Computed values

Compound	System	Functional	Core-level Ru 3d5/2 binding energy (from the Fermi level, calibrated to one measured line) [eV]	Core-level Ru 3d5/2 binding-energy shift (relative to the substrate's own line) [eV]
Ru(0001) (clean surface)	surface Ru atom (bonded to 9 Ru, and to N of the adsorbate; 0.1 Å above the adsorbate-free surface's top heavy atom; one of 2 alike) beside intact adsorbed NH2, coverage 0.99 per nm²	RPBE ΔSCF on r2SCAN+rVV10 geometries	279.83	-0.16